DFT results

Ag1 In1 Mg2 Se4 (Cm), vacancy on the Se sublattice, site 2a at 0.41 0 0.78, in the growth that favours it most by r²SCAN+rVV10 with HSE06 band edges (remark: further charges may be stable) -> formation energy (charge +1, Fermi level at VBM) 1.32 eV
ZnInGaO4 (R3m), Hf on In's site, in the growth that favours it most by r²SCAN with HSE06 band edges (remark: further charges may be stable) -> formation energy (charge +1, Fermi level at VBM) -2.31 eV, formation energy (charge 0, Fermi level at VBM) 0.67 eV
barium metaniobate (BaNb2O6) (Pbam), La substitutional on Ba, in the growth that favours it most by r²SCAN with HSE06 band edges (remark: further charges may be stable) -> formation energy (charge +1, Fermi level at VBM) -2.94 eV
Cu2 S3 Se1 Sn1 Zn1 (P1), Mn substitutional on Sn, in the growth that favours it most by r²SCAN with HSE06 band edges (remark: further charges may be stable) -> formation energy (charge 0, Fermi level at VBM) 0.69 eV, formation energy (charge -1, Fermi level at VBM) 1.39 eV
spodumene (LiAlSi2O6), Ti substitutional on Al, in the growth that favours it most by r²SCAN with HSE06 band edges -> formation energy (charge 0, Fermi level at VBM) 0.21 eV
Nb2 O8 Zn1 Zr1 (P2), vanadium substitutional on Zr, in the growth that favours it most by r²SCAN with HSE06 band edges -> formation energy (charge +1, Fermi level at VBM) -2.06 eV, formation energy (charge 0, Fermi level at VBM) 0.37 eV, formation energy (charge -1, Fermi level at VBM) 3.29 eV, formation energy (charge -2, Fermi level at VBM) 7.31 eV
AgTaO3 (R-3c), Cl on O's site, in equilibrium with the phases into which the crystal would decompose by r²SCAN with HSE06 band edges (remark: further charges may be stable) -> formation energy (charge +1, Fermi level at VBM) 1.17 eV
CaAlSiO4F (C2/c), S on F's site, in the growth that favours it most by r²SCAN with HSE06 band edges (remark: further charges may be stable) -> formation energy (charge +2, Fermi level at VBM) 0.99 eV